Calculations on Ti2N2O in No. 36 with GGA-PBEsol yield a cell volume per atom of 16.3 Å^3/atom.
With DFT-LDA, we obtain for In3AlGa2N6 in No. 157 (remark: doubtful) an orientationally averaged electronic relative permittivity ε_r,∞ of 7.214 and a n_∞ (orientational average) of 2.686.
With GGA-PBE, we obtain for a (0001) slab of NbCo3 in No. 194 (4.1-Å-thick slab) a specific surface energy of 2.56 J/m2.
With GGA-PBE, we obtain for a (11-20) slab of WC-type niobium nitride in No. 187 (11.8-Å-thick slab) a ⟨d_NN⟩ of 2.177 Å, a film thickness t from the outermost nuclear positions of 10.16 Å and a shortest interatomic distance d_min of 2.056 Å.
Calculations on hexagonal GaTe in P63/mmc with PBE+D3(BJ) yield a lattice parameter along the a axis of 4.072 Å, a lattice constant c of 16.68 Å, a calculated density of 5.473 g/cm^3, a ⟨d_NN⟩ of 2.563 Å and an average layer spacing d_avg of 8.338 Å. Experimentally, it has a = 4.02, c = 16.71 Å (hexagonal, layered). Experimentally, GaTe (monoclinic, C2/m) has a density of 5.44 g/cm³.
Calculations on a neutral Si vacancy in tetragonal WSi2 in I4/mmm (27-atom cell, W-rich) with GGA-PBE (remark: doubtful: it includes the strain energy of another functional's geometry) yield an E_f of 2.01 eV.
Calculations on the (100) surface of ThCoSi3 in I4mm (8.3 Å film) with GGA-PBEsol yield a specific surface energy of 1.56 J/m2.
Calculations on CdZnNF in No. 156 with SevenNet-0 (machine-learned potential) yield a cell volume per atom of 16.5 Å^3/atom.